Computed values

Q: What does r²SCAN with spin–orbit coupling give for electrons in the conduction band of Cu2MgSnTe4 [I-4] (remark: The undoped crystal's own electrons and holes change the coefficient by 10 μV/K or more up to 10¹⁹ per cm³ at 300 K, up to 10¹⁹ at 600 K and up to 10²⁰ at 900 K, and the second set's often at heavier doping and lower temperature too. Those values hang on the gap, and on giving electrons and holes the same relaxation time. r2SCAN usually makes a gap too narrow. HSE06 gives these bands a gap of 0.54 eV)?
A: The thermoelectric power at 300 K and a carrier density of 1e+18 cm⁻³ is -137 uV/K, the thermoelectric power at 300 K and a carrier density of 1e+19 cm⁻³ is -185 uV/K, the thermoelectric power at 300 K and a carrier density of 1e+20 cm⁻³ is -66 uV/K and the thermoelectric power at 300 K and a carrier density of 1e+21 cm⁻³ is -33 uV/K.